First-principles data

1. CoCu5O4 [Aea2]: r²SCAN largest spin moment on one atom 2.630 μB
2. MnCaF2I2 [R-3m], lattice fixed to that of CaHgF2I2: PBE largest spin moment on one atom 4.442 μB
3. Ru2EuGe2 [I4/mmm]: PBE largest spin moment on one atom 6.463 μB
4. MnBr2, sheet, on the lattice of FeBr2: PBEsol largest spin moment on one atom 4.271 μB
5. VBiMnO5 [P-1]: PBE+U largest spin moment on one atom 4.600 μB
6. Rh2FeO4 [I41/amd]: PBE+U largest spin moment on one atom 3.710 μB
7. Mn2Sr3O8 [R-3m]: HSE03 largest spin moment on one atom 1.789 μB
8. eskolaite (Cr2O3), (11-20) in-plane biaxial strain of +1%, no out-of-plane cell relaxation: PBE largest spin moment on one atom 2.842 μB [measured: unstrained Cr2O3 (corundum, R-3c): ordered moment 2.8 μB (for Cr, neutron diffraction)]
9. NiZnO2 [R-3m], lattice fixed to that of CdNiO2: LDA (VWN) largest spin moment on one atom 1.504 μB
10. V8Co2O15F5 [Amm2]: PBE+U largest spin moment on one atom 2.690 μB
11. VWSeTe3 [P3m1], lattice fixed to that of WMoSeTe3: PBE largest spin moment on one atom 0.822 μB
12. MnTe [I-4m2], at 3 GPa: RPBE largest spin moment on one atom 3.894 μB [measured: MnTe (NiAs type, P63/mmc) at ambient pressure: ordered moment 5 μB (for Mn)]